Computed values

Compound & Theory & Shortest distance to an Rh atom at the bottom of the step [angstrom] & Bader charge at the step's foot [e] & Absolute Hirshfeld spin magnetic moment at the base of the step [μB] \\
\hline
isolated Ti adatom at the A-type step (square microfacet) of Rh(111) & DFT-PBEsol & 2.38 & 1.26 & 0.00 \\